DFT results

Crystal, Symmetry, System, Theory, Remark, Result
hydroxylated monoclinic HfO2(-111) with 2.3 terminal and 2.3 bridging OH/nm², -, "reaction O-Si(OEt)3* + H2O → O-Si(OH)(OEt)2* + EtOH (co-reactant's ligand exchange; following O-H* + Si(OEt)4 → O-Si(OEt)3* + EtOH; the grafted Si is bonded to two O of the surface), 1.31 nm² cell", rev-vdW-DF2//r2SCAN+rVV10, not checked against measurements, "E_ads of the unreacted molecule (negative = bound) -1.21 eV; E(separated products, best site found) − E(separated reactants) 0.08 eV"
W segregant at the Ta-terminated Ir(111)/WC-type TaN(0001) coincidence interface, -, "one solute atom per 1.02 nm², matched at 16:13 surface cells, rotated by 13.9°, TaN strained by 2.7% and 2.7%", r2SCAN, "not checked against measurements; an idealized interface, with no sites tried inside the TaN", "segregation energy at the most stable site, relative to a substitutional site in bulk Ir (negative = favorable segregation) 0.16 eV"
hydroxylated anatase TiO2(001) with 4.7 terminal OH/nm², -, "reaction OH* + HCOOH → O2CH* + H2O (surface group's replacement), 1.28 nm² cell", HSE06-D3(BJ)//r2SCAN+rVV10, not checked against measurements; a higher saddle may lie on the way; the saddle covers only a later part of the step, activation barrier from the adsorbed state 0.32 eV; TS energy vs. separated reactants -0.56 eV; overall energy barrier including desorption (largest rise from any state to a later one) 0.99 eV
CCCHCCF on the θ-CuAl2(101) surface terminated by Al and Cu, -, -, rev-vdW-DF2, this method missed its lab check, "ΔEf (vs. CH4(g), HF(g), H2(g)) 8.70 eV"
gaseous P(NEtMe)2(OH)⁺, -, "doublet, cation of: bis(ethylmethylamino)(hydroxy)phosphine", ωB97X-D3(BJ), -, shortest centre–ligand P–N bond distance 1.614 Å; maximum P–N distance (central atom to ligand) 1.637 Å; R_P–O 1.599 Å; angle N-P-N 111 degrees; minimum bond angle θ(N–P–O) 101 degrees; maximum N–P–O valence angle 113 degrees
a Si dangling bond (backed by three Si) near the interface of HfSiO4 on Si(001), -, "0.5 Å into the Si from interface 2, the lower (001) face of Si against HfSiO4, total charge 0, reaction: Si-H + HF → Si-F + H2", HISS + transition-state theory with a kT/h prefactor, one path at one site in one model; not checked against measurements, log10 of the ZPE-corrected forward rate constant in s⁻¹ at 125 °C -6.3; log10 of the ZPE-corrected forward rate constant in s⁻¹ at 400 °C 1.8; log10(k_rev/s⁻¹) with zero-point energy correction at 125 °C -13.7; log10(k_rev/s⁻¹) with zero-point energy correction at 400 °C -2.6
Cu, #225, "Mo_Cu–Mo_Cu defect pair, 108-site supercell, 2.37 Å apart, on lattice sites 2.53 Å apart, sharing 4 host neighbours", r2SCAN, "this method missed its lab check on indium's pairs in Cu and Ag; the interaction reaches far, so further shells and periodic images may matter", "E_bind (> 0 attractive, < 0 repulsive) 1.133 eV"
uncovered GaSb (110) crystal face, -, "etch step *SbH + HCl(g) → Cl (on 1 Ga) + *SbH-H (HCl splitting its H-Cl bond; once the site has reacted with 1 HCl), 1.58 nm² cell", HSE06-D3(BJ)//r2SCAN+rVV10, "its k-points omit Γ, so the gap may be too wide", "calculated initial thin-slab band gap including surface states 1.66 eV; vacuum-referenced highest occupied eigenvalue of the slab prior to the step -5.45 eV; slab conduction band minimum (CBM) including surface states, relative to vacuum, before reaction -3.78 eV; calculated thin-slab band gap including surface states at the transition state 1.67 eV; calculated band gap of the thin slab with adsorbed products, including surface states 1.66 eV"
the gas-phase protolysis SiCl3CH3 + HCl → SiCl4 + CH4, -, -, transition-state theory with Eckart tunneling on ωB97M-V//ωB97X-D3(BJ), this method missed its lab check on rates, log10(k∞/k_coll) at 100 °C -34.4; log10(k∞/k_coll) at 200 °C -28.1; log10(k∞/k_coll) at 300 °C -23.9; log10(k∞/k_coll) at 400 °C -21.0
"fluorinated monoclinic ZrO2(-111), with 18.0 F per nm²", -, "reaction Zr* + 4 F* + NMe3(g) → Zr vacancy + ZrF4(NMe3)(g) at a top Zr atom (originally bonded to 6 F; already out on the surface, 6.4 Å from its lattice site), in a rebuilt form of the surface, 1.33 nm² cell", r2SCAN+rVV10, "not checked against measurements; the surface has many rebuilt forms, and lower ones may exist; the surface is metastable, as it has a lower form", overall reaction energy per removed atom 1.30 eV
amorphous In-Ga-Zn oxide (In:Ga:Zn = 1:3:6), -, "Zn atom (bonded to 4 O; 3.40 Å from the defect) at interstitial H (charge -1; as a hydroxyl; nearest metals Zn at 2.5 Å, Zn at 2.6 Å, In at 2.7 Å, In at 2.8 Å and In at 3.1 Å)", LAK on r2SCAN geometries, "such values missed their lab check; a learned potential made the glass; metals trap two of the electrons, and in HSE06 such forms are almost never as stable as charge +1", ⁶⁷Zn NQCC (C_Q) -17.1 MHz
bare (0001) surface of α-Al2O3, -, "reaction Al(SCH3)3* + 3 H* (on O) → Al vacancy holding 3 H + Al(SCH3)3(g) at a top Al atom (originally bonded to 3 O), 1.37 nm² cell", ωB97M-V//r2SCAN+rVV10, not checked against measurements, etch product desorption energy 6.61 eV
H-terminated Si(110) (apart from the reaction site), -, "band of the bend of SiH bonded to three Si (8 modes per cell) at the reacting site after the step SiCl4(g) → SiCl3* + Cl* (at two bonded surface atoms (bare Si and bare Si)), 1.3 nm² cell", r2SCAN+rVV10, the product may have lower forms, harmonic frequency ω of the band's lowest-frequency mode 600 cm^-1; harmonic vibrational frequency of the band's highest mode 663 cm^-1
a-InGaO (In:Ga = 1:1), -, "In atom (bonded to 5 O at 2.04 to 2.26 Å) (the higher in coupling of 2 such), defect-free, quenched sample 6", r2SCAN, "such values missed their lab check, which had only other elements; a learned potential made the glass; the sign means little, as η is near 1", ¹¹⁵In quadrupolar coupling constant C_Q 218 MHz; asymmetry ηQ of the quadrupole coupling tensor 0.90
Ni2Al3, #164, "interstitial bromine atom, most stable site, Br takes a site of Ni and pushes that atom out, Br next to 7 Al, host Ni displaced off the lattice sites", r2SCAN, -, "Br vibrational energy ħω (lowest of three modes, frozen host lattice) 14 meV; energy quantum of the second-highest of the three localised bromine vibrations with the host held fixed 15 meV; ħω_max of the three Br modes (fixed host) 28 meV"
Fe(110) with an adatom, -, "reaction Fe* + 2 HCl(g) + TMEDA(g) → FeCl2(TMEDA)(g) + H2(g) (TMEDA = tetramethylethylenediamine) at the added Fe atom (originally bonded to 4 Fe), 1.44 nm² cell", r2SCAN+rVV10, not checked against measurements, overall reaction energy per removed atom -2.28 eV
TaP, #109, "free-standing (112) nanofilm (thickness 3.04 nm), 28 atomic layers, unlike faces with the top one Ta-terminated, 300 K, current along [11-1]", RPBE on rescaled r2SCAN geometries, not checked against measurements; functionals differ widely on its moments, width-normalized ballistic conductance 4.03 G₀/nm; Sharvin conductance per unit area 0.102 ×10¹⁵ S/m²; (G_bal/A)/(G_bal/A)_bulk 3.30; fraction of bulk conductivity at the same constant scattering time 1.71; ratio of majority-spin to total ballistic conductance 49 %
amorphous In-Zn oxide (In:Zn = 1:5), -, "Zn atom (with a share of the trapped electrons; neighbours O at 1.97, 2.04 and 2.10 Å; nearest metal Zn at 2.58 Å; 1.64 Å from the defect) at an O vacancy with one H 2.2 Å away (charge -1; as H on metal; the missing O was bonded to 4 Zn; the metals nearest to the vacant site are Zn at 1.6 Å, Zn at 1.6 Å, Zn at 1.9 Å, Zn at 2.3 Å and Zn at 3.4 Å)", LAK on r2SCAN geometries, "such values missed their lab check; a learned potential made the glass; it may ionize in a larger cell; metals trap two of the electrons, and in HSE06 such forms are almost never as stable as charge +1", ⁶⁷Zn NQCC (C_Q) -18.6 MHz; asymmetry ηQ of the quadrupole coupling tensor 0.42
"NbOI2-type monolayer of NbOClI (Cl above, I below)", -, relaxed from a polar start, r2SCAN, the same calculation in r2SCAN+rVV10 missed its lab check, metal off-centring along the M–O chain axis 0.129 Å
amorphous GeSe, -, "reaction Ge-Ge + NH3 → Ge-NH2 + H-Ge of one molecule with one Ge-Ge bond, at one 2.47 Å bond picked as typical, with the attacked Ge bonded to 2 Se and 2 Ge, and the leaving Ge to 2 Se and 2 Ge at angles of 91°, 102° and 151° to the bond", r2SCAN on r2SCAN+rVV10 geometries, not checked against measurements; a learned potential made the glass, insertion energy of the intact molecule from the gas phase to a site beside the bond in the empty glass 0.21 eV
ZB GaAs, -, "oxygen incorporated on the arsenic sublattice next to tin incorporated on the gallium sublattice, in its lowest form at each charge", DD-r2SCAN, the pair may not be bound, "(0/+2) defect level above the top of the valence band 0.17 eV; pressure coefficient of the energy separation from the VBM up to the (+2/0) level -34 meV/GPa; pressure dependence of the (+2/0) level depth below EC, d(EC − ET)/dP 148 meV/GPa"
Be/Ti co-doped rocksalt AlN with 8.33% Be and 8.33% Ti on the cation sites, -, "stress-free, one quasi-random Al40Be4Ti4N48 cell", HSE06 on r2SCAN+rVV10 geometries, this method missed its lab check, calculated band-gap energy (counting any defect levels) 2.54 eV
single Cu adatom on the Al(111) surface alloy with 25 at.% Pb in the outermost layer, -, -, r2SCAN+rVV10, "not checked against measurements; the adatom is metastable, as it's lower once it enters or rearranges the surface; the added element's arrangement is assumed", adatom migration barrier for hopping in the most favorable direction 0.783 eV; activation energy for adatom exchange with a surface atom 0.500 eV
single Mg atom adsorbed on monolayer MoTe2, -, -, HSE06+D3(BJ)//r2SCAN+rVV10, the same calculation in r2SCAN+rVV10 missed its lab check on metal adatoms, adatom binding energy relative to the free atom (negative = bound) -0.487 eV
wurtzite AlN, #186, "magnesium incorporated on the aluminum sublattice next to the aluminum vacancy, net spin 2 μB at charge 0 and 3 μB at charge -1", HISS, the spin is unsure; may be a broken-symmetry spin state; such values missed their lab check, luminescence band width at 0 K for capture of a hole by the defect with charge -1 0.58 eV
MoP, #187, "silver incorporated on the molybdenum sublattice, rich limits set by the pure elements or spontaneous vacancies, ignoring other compounds", RPBE on r2SCAN geometries, not checked against measurements, "defect formation energy of dissolved Ag, Mo-rich chemical potentials, bulk Ag reference 3.20 eV; defect formation energy of dissolved Ag, P-rich chemical potentials, bulk Ag reference 1.94 eV"
(101) surface of α-cristobalite SiO2 with 4.9 Q³ silanols/nm², -, "band of the torsion of OH bonded to Hf (the lower in wavenumber of 2 such; one mode per cell) at the reacting site before the step O-Hf(C5H5)(OH)2* + H2O → O-Hf(OH)3* + CpH (earlier: HfCp(NMe2)3 binds at O-H and loses NMe2 as HNMe2, then H2O replaces the grafted group's NMe2 with OH, releasing HNMe2 (twice)), 1.6 nm² cell", r2SCAN+rVV10, "not checked against measurements; less sure, as it couples to atoms that were held", IR band intensity per simulation cell (electric field along the surface normal) 40 km/mol
cubic In2O3 (space group Ia-3) in which Te replaces 3.12% of the In atoms (9.5×10²⁰ cm⁻³), -, "periodic array of neutral dopants, site beside 6 O, at the undoped r2SCAN lattice, site symmetry 3, no spin-orbit coupling", HSE06 on r2SCAN geometries, "this method missed its lab check; another form is close in energy, and other methods may prefer it", Fermi level relative to the valence band maximum 3.838 eV; increase in the optical absorption threshold energy 1.264 eV; electron optical mass 0.404 m_0; bare plasma frequency ωp 1.81 eV
HCl-mediated Al–O bond scission in the Al2O3 model cluster Al(OH)F(H2O)-OAl(OH)2(H2O) in water, -, "3 further explicit waters, etchant at 1 mol/L, its parts already together, a path on which the metal first binds the new group", B3LYP-D4/C-PCM, "this method missed its lab check; the metal has fewer neighbors than in many solids, so may react far more easily than its film; the metal may hold too few waters; ωB97M-V's barriers on metals are below measured ones; forms with a further bridge, which can be much lower, were left out", rise in G at 25 °C evaluated between the same two points as the ωB97M-V barrier 69.0 kJ mol⁻¹
reaction Co(tmeda)Cl2(g) + 2/7 O2(g) → Co(s) + 6/7 tmeda(g) + 2/7 HCN(g) + 4/7 CO(g) + 2 HCl(g), -, tmeda: tetramethylethylenediamine, ωB97M-V with measured sublimation enthalpies, this method missed its lab check, reaction enthalpy at 298 K 1.17 eV
a-In–Ga–Zn–O with cation ratio In:Ga:Zn = 2:1:2, -, "Ga atom (bonded to 5 O; 3.75 Å from the defect) at an O vacancy (charge 0; the missing O was bonded to 2 In and 1 Zn; nearest metals In at 1.9 Å, Zn at 2.3 Å, Zn at 2.6 Å, In at 2.7 Å and Zn at 3.2 Å)", r2SCAN, not checked against measurements; a learned potential made the glass; it may ionize in a larger cell; with the core hole its sign may differ, initial-state gallium 1s core-electron binding energy minus its mean value in the film without defects 0.16 eV; initial-state chemical shift of the Ga 1s XPS binding energy from the same atom's defect-free value 0.02 eV
In_3 cluster adsorbed on Rh(111), -, "lowest form found, unreacted with the surface", r2SCAN+rVV10, this method missed its lab check; the slab's magnetism may be an artefact, island binding energy per atom with respect to well-separated adatoms (> 0 if bound) 0.06 eV; detachment energy of one atom to an isolated adatom 0.11 eV; binding energy per atom relative to free atoms (positive = bound) 3.79 eV